Within r²SCAN+rVV10, TaCl5 adsorbed on bare TiN(100) (coverage 0.86 per nm², intact) is found to have a shortest bond from adsorbate Cl to surface Ti of 2.46 Å, a shortest bond from adsorbate Ta to surface N of 2.14 Å and a maximum change in Ta–Cl bond length upon adsorption of 0.163 Å.